DFT results

With r2SCAN+rVV10, we obtain for the (131) surface of YRhSi2 in Cmcm a surface formation energy of 1.54 J/m².
Calculations on monoclinic Mn3TaO8 in C2/m with HSE yield a theoretical direct gap Eg^dir of 1.36 eV, a theoretical density of 6.47 g cm⁻³ and a signed distance to the hull of all other phases (positive above) of 36 meV/atom.
Calculations on SrI2·6H2O in P321 with HSE yield a theoretical direct gap Eg^dir of 4.49 eV.
With HSE, we obtain for orthorhombic In3GaSe3 in Pnnm a theoretical direct gap Eg^dir of 0.88 eV and a theoretical band gap including spin-orbit coupling of 0.86 eV.